Computed values

r2SCAN+rVV10 run on Tl2HgSnS4 [I-42m] finished: energy of formation = -0.43 eV per atom
r2SCAN+rVV10 run on Br2 Cs2 I4 Th1 [C2/m] finished: energy of formation = -1.78 eV per atom
r2SCAN+rVV10 run on Ca2Ga2Se2S3 [P-3m1] finished: energy of formation = -1.49 eV per atom
DFT (r2SCAN) run on Ag2 Ba6 Rh1 [P2₁/c] finished: energy of formation = -0.22 eV per atom
DFT (r2SCAN) run on Cs2 Ir3 Np1 O12 [R-3m] finished: energy of formation = -1.55 eV per atom
DFT (r2SCAN) run on Ag1 Au4 Ga2 [C2/m] finished: energy of formation = -0.08 eV per atom
DFT (r2SCAN) run on Ag2 Al1 Hf2 In1 Pd2 [P-4m2] finished: energy of formation = -0.45 eV per atom
DFT (r2SCAN) run on As2 Cu1 Sc6 [P-62m] finished: energy of formation = -0.78 eV per atom
r2SCAN+U run on HfV2O6 [Cm] finished: energy of formation = -2.87 eV per atom
DFT (r2SCAN) run on SbB2O4F [P32] finished: energy of formation = -2.31 eV per atom
DFT (r2SCAN) run on Ca2Zn3Ga [Cm] finished: energy of formation = -0.41 eV per atom
DFT (r2SCAN) run on Mn2 Ti7 [C2/m] finished: energy of formation = -0.05 eV per atom